When tetragonal Ag2 Co1 O4 Si1 (I-42m, #121) is calculated with HSE, the ΔHf is -1.48 eV atom⁻¹.

We ran SCAN+rVV10 on trigonal Ga5 In1 P6 (P31m, #157) and found that its ΔHf is -0.41 eV atom⁻¹.

We ran rMS-RPBEl on La2PtGe (Amm2) and found that its ΔHf is -1.01 eV atom⁻¹.

We ran r2SCAN+D3(BJ) on MoS3 (P4/ncc) and found that its ΔHf is -0.54 eV atom⁻¹. As measured, MoS3 (phase not stated) has a formation enthalpy of -257.3 kJ/mol (298 K).

We ran GGA-PBEsol on stannite Cu2HgGeS4 (I-42m) and found that its ΔHf is -0.34 eV atom⁻¹.

When orthorhombic Ag1 Li1 Te1 (Cmme, #67) is calculated with GGA-PBEsol, the ΔHf is -0.40 eV atom⁻¹.

We ran HSE on Ni3S2 (R32) and found that its ΔHf is -0.39 eV atom⁻¹. In the lab, it shows a formation enthalpy of -216.3 kJ/mol, or -0.4484 eV/atom (heazlewoodite, 298.15 K).

When tetragonal Au4 Bi1 Cd2 Sb2 Sn3 (I-42m, #121) is calculated with r²SCAN, the ΔHf is -0.06 eV atom⁻¹.